When Cr1 F6 Ni1 in No. 148 is calculated with r²SCAN+U+rVV10, the V/N is 11 Å3/atom.